First-principles data

Compound & Symmetry & Functional & Result & lab value \\
\hline
C26H26F2O2Ti & C2, No. 5 & r2SCAN+rVV10 shifted to the HSE06 gap & n(0) 1.77; high-frequency dielectric constant ε∞ 3.12; 589 nm refractive index 1.81; long-wavelength birefringence 0.134; birefringence at a wavelength of 589 nm 0.152; Abbe number 26 & - \\
hexagonal WO3 & P6/mmm & r2SCAN shifted to the HSE06 gap & n(0) 2.44; high-frequency dielectric constant ε∞ 5.94; 589 nm refractive index 2.68; long-wavelength birefringence 0.075; birefringence at a wavelength of 589 nm 0.160; photon energy at which the direct absorption coefficient reaches 1 μm⁻¹ 2.85 eV & WO3 (P21/c): refractive index 2.5 (single crystal, 298 K, mean of principal indices, modified Chaulnes method), electronic permittivity 5 (300 K), size of the birefringence 0.42 (single crystal, 298 K, maximum birefringence, modified Chaulnes method) \\
Ge2O7S & Pmn21, No. 31 & r2SCAN+rVV10 shifted to the HSE06 gap & n(0) 1.62; high-frequency dielectric constant ε∞ 2.62; 589 nm refractive index 1.64; long-wavelength birefringence 0.027; birefringence at a wavelength of 589 nm 0.027; Abbe number 60 & - \\
SSe4Zn5 & R3m, No. 160 & r2SCAN shifted to the HSE06 gap & n(0) 2.43; high-frequency dielectric constant ε∞ 5.90; 589 nm refractive index 2.58; long-wavelength birefringence 0.002; birefringence at a wavelength of 589 nm 0.001; photon energy at which the direct absorption coefficient reaches 1 μm⁻¹ 2.52 eV & - \\
GdIrZn4 & F-43m, No. 216 & r2SCAN shifted to the HSE06 gap & n(0) 4.64; high-frequency dielectric constant ε∞ 21.6; 589 nm refractive index 6.34; photon energy at which the direct absorption coefficient reaches 1 μm⁻¹ 1.26 eV; calculated absorption onset relative to the band gap 0.31 eV; photon energy at which the direct absorption coefficient reaches 10 μm⁻¹ 1.55 eV & - \\
K2SmYS4 & P2/m & r2SCAN+rVV10 shifted to the HSE06 gap & n(0) 2.16; high-frequency dielectric constant ε∞ 4.66; 589 nm refractive index 2.26; long-wavelength birefringence 0.105; birefringence at a wavelength of 589 nm 0.133; Abbe number 15 & - \\
CsKPaF6 & P-31c & r2SCAN shifted to the HSE06 gap & n(0) 1.40; high-frequency dielectric constant ε∞ 1.97; 589 nm refractive index 1.41; long-wavelength birefringence 0.014; birefringence at a wavelength of 589 nm 0.014; Abbe number 62 & - \\
VOF2 (vanadium(IV) oxyfluoride) & Cc, No. 9 & r2SCAN+U shifted to the HSE06 gap & n(0) 1.85; high-frequency dielectric constant ε∞ 3.44; 589 nm refractive index 1.92; long-wavelength birefringence 0.341; birefringence at a wavelength of 589 nm 0.392; Abbe number 17 & - \\
Cr2CsMnO8 & P-1, No. 2 & r2SCAN+U shifted to the HSE06 gap & n(0) 2.04; high-frequency dielectric constant ε∞ 4.18; 589 nm refractive index 2.15; long-wavelength birefringence 0.049; birefringence at a wavelength of 589 nm 0.072; Abbe number 12 & - \\
CrI2 (chromous iodide) & C2/m, No. 12 & r2SCAN+U+rVV10 shifted to the HSE06 gap & n(0) 2.16; high-frequency dielectric constant ε∞ 4.65; 589 nm refractive index 2.27; long-wavelength birefringence 0.209; birefringence at a wavelength of 589 nm 0.246; photon energy at which the direct absorption coefficient reaches 1 μm⁻¹ 2.56 eV & - \\
Ba7F8In2Se6 & C2/m, No. 12 & r2SCAN shifted to the HSE06 gap & n(0) 2.12; high-frequency dielectric constant ε∞ 4.47; 589 nm refractive index 2.28; long-wavelength birefringence 0.041; birefringence at a wavelength of 589 nm 0.101; photon energy at which the direct absorption coefficient reaches 1 μm⁻¹ 2.22 eV & - \\
KLiAgBr3 & P21/m & r2SCAN+rVV10 shifted to the HSE06 gap & n(0) 1.81; high-frequency dielectric constant ε∞ 3.28; 589 nm refractive index 1.85; long-wavelength birefringence 0.029; birefringence at a wavelength of 589 nm 0.032; Abbe number 30 & - \\